{"compound": "near-interface V_O for SiO2 on the polar c-plane faces of 4H-SiC", "system": "5.0 Å from interface 1 on the amorphous SiO2 side, Si-face (0001) 4H-SiC/SiO2 interface, bonded to 2 Si atoms", "method": "r2SCAN meta-GGA", "remark": "one site in one model; shallow levels aren't counted", "stable charge across the gap of 4H-SiC [e]": 0.00}